With r2SCAN+D3(BJ), we obtain for SrCa2SSe2 in Immm (-3.6% biaxial strain in the (001) plane) a computed lowest direct bandgap of 2.852 eV.

With HSE06, we obtain for YAlN2 in P3m1 (+3% uniaxial strain along [1-100], other dimensions held) a computed lowest direct bandgap of 3.333 eV.